Computed values

Crystal	Symmetry	System	Functional	Remark	Result	experimental value
NiAg2Ir4	Cm	-	PBEsol+DMFT	-	max. long-lived d moment (PM state) 0.152 μB; max. instantaneous d moment 1.052 μB; QP mass enhancement 1.120	-
tetragonal Mn$_2$Sc$_2$CSi$_2$(100) surface	I4/mmm	slab thickness = 5.7 Å	r2SCAN	-	net magnetization 0.65 μB per atom	-
tetragonal SnLa$_5$Te$_4$(110) surface	I4/m	slab thickness = 14.4 Å	LDA	-	workfunction 3.08 eV	-
trigonal Ga$_3$In$_3$N$_4$As$_2$	P3m1	point defect Co$_{\mathrm{Ga}}$ (site 2 of 3), substituted fraction x = 1/9	SevenNet-0 (machine-learned potential)	-	substitutional energy 1.56 eV	-
BaVS3	Cmc21	(010) surface, 11.4 Å film	CHGNet 0.3.0 (machine-learned potential)	-	E$_{surf}$ 0.08 J m-2	-
orthorhombic ZnGdCsTe$_3$	Cmcm	-	PBEsol	-	maximum local spin moment 6.934 μB	-
MgHgO2	C2/c	(001) surface, 10.7 Å film	LDA	-	electron affinity χ 3.96 eV	-
rhombohedral Ru$_4$WTi$_3$	R$\bar{3}$m	point defect V$_{\mathrm{Ru}}$[0] (next to 7 Ti and 1 W), 32-atom cell, chemical potentials of the pure elements	r2SCAN+SOC	doubtful: it includes the strain energy of another functional's geometry	E$_f$ 1.75 eV	-
trigonal CoFe$_3$Mn$_2$	P3m1	point defect Ru$_{\mathrm{Co}}$, substituted fraction x = 1/6	PBEsol	-	density of states within about 0.4 eV of the Fermi energy 1.163 states/eV per atom; degree of spin polarisation around E$_F$ 48.95 %; net spin magnetic moment per cell 64.17 μB; maximum local spin moment 2.389 μB	-
SnRh$_2$Y$_3$	-	slab model of the (101) surface, about 10 Å thick, orientation given in the ordered crystal's axes, with cobalt in place of the outermost rhodium	PBEsol	-	workfunction 3.38 eV	-
cubic OsV	Pm$\bar{3}$m	-	PBEsol	-	density of states within about 0.4 eV of the Fermi energy 1.271 states/eV per atom	-
tetragonal RhLaP	I4$_1$md	point defect Sr$_{\mathrm{La}}$, substituted fraction x = 1/10	PBEsol	-	density of states within about 0.4 eV of the Fermi energy 0.579 states/eV per atom	-
rhombohedral SnPbTe$_2$(11$\bar{2}$0) surface	R3m	slab thickness = 8.8 Å	HSE06	-	E$_{surf}$ 0.24 J m-2	-
RuPtNi2Al4	P4/mmm	Ag substituting for Pt, 1 in 4	PET-OMat-S (machine-learned potential)	-	substitutional energy 2.32 eV	-
rhombohedral SrCsBr$_3$(11$\bar{2}$0) surface	R3c	slab thickness = 8.4 Å	HSE06	doubtful: it includes the strain energy of another functional's geometry	E$_{surf}$ 0.17 J m-2	-
FePt6Cu	P4/mmm	Ru substituting for Fe, 1 in 4	r2SCAN	-	substitutional energy 1.26 eV	-
tetragonal CuSrO$_2$	-	point defect Ti$_{\mathrm{Cu}}$, substituted fraction x = 1/8	HSE06	-	density of states within about 0.4 eV of the Fermi energy 0.094 states/eV per atom; degree of spin polarisation around E$_F$ 39.55 %; net spin magnetic moment per cell 0.340 μB; maximum local spin moment 0.620 μB	-
monoclinic ScSb$_5$Se$_3$Te$_6$	Cm	2D sheet, 2 monolayers	HSE06+D3	doubtful	ionization potential 5.32 eV	-
orthorhombic Al$_6$Fe	Cmcm	point defect Ga$_{\mathrm{Al}}$ (site 2 of 3), substituted fraction x = 1/24	LDA	doubtful: it includes the strain energy of another functional's geometry	substitutional energy 0.14 eV	-
tetragonal Al$_2$ZnPtCa	I4mm	point defect V$_{\mathrm{Pt}}$[0], 25-atom cell, chemical potentials of the pure elements	HSE06	doubtful: it includes the strain energy of another functional's geometry	E$_f$ 2.94 eV	-
tetragonal Ir$_5$Cr(110) surface	P4/mmm	slab thickness = 7.6 Å	PBEsol	-	E$_{surf}$ 3.40 J m-2	-
Mg3Rh3In	R-3m	-	r2SCAN	-	density of states within about 0.4 eV of the Fermi energy 0.282 states/eV per atom	-
cubic ZnAuGe	F$\bar{4}$3m	point defect Ag$_{\mathrm{Au}}$, substituted fraction x = 1/8	r2SCAN	-	unit-cell parameter a 6.077 Å; ⟨d$_{NN}$⟩ (dopant site, 8-fold coordination) 2.637 Å; relative variation of the volume per atom 0.038 %	-
tetragonal CdS(100) surface	P4$_2$/mnm	slab thickness = 10.6 Å	HSE06	-	theoretical energy band gap 2.49 eV	bulk CdS (phase not stated): band gap 2.4 eV (bulk macrocrystals)